Computed values

Task: estimate the RPBE//r2SCAN+rVV10 result for the removal of one surface atom as ZrF4(g) on rearranged form of fluorinated monoclinic ZrO2(-111), with F, after adsorbing 0.8 HF per nm² (1.33 nm² cell) (remark: not checked against measurements; a rebuilt layer, which a real surface needn't reach; an upper bound).
Answer: lowest removal energy found among the sites, with any ligands supplied by the surface 0.01 eV

Q: What does r2SCAN+rVV10 give for the removal of one surface atom as HfCl4(g) on monoclinic HfO2(-111) bearing 2.3 terminal and 2.3 bridging OH groups per nm², after uptake of 4.6 HCl per nm² (1.31 nm^2 surface supercell) (remark: not checked against measurements; an upper bound)?
A: The lowest removal energy found among the sites, with any ligands supplied by the surface is 6.78 eV.